Calculated properties

monoclinic hafnium oxide [P2$_{1}$/c], lutetium–vacancy defect pair (LuHf–VO), on the O site with 3 Hf neighbours at a mean 2.08 Å, net spin 0 μB at charge -1 and 1 μB at charge -2 | DFT-HSE06 (remark: the pair isn't bound at some charges) | transition level above valence band (-1/-2): 5.61 eV | transition level below conduction band (-1/-2): 0.11 eV
4H-SiC [P63mc], vanadium (V, which isn't a vacancy) on Si's site next to interstitial H, on the hexagonal site of Si, net spin 2 μB at charge 0 and 1 μB at charge -1, in a metastable form at charge 0 | HISS (remark: this method missed its lab check) | transition level above valence band (0/-1): 2.53 eV | transition level below conduction band (0/-1): 1.15 eV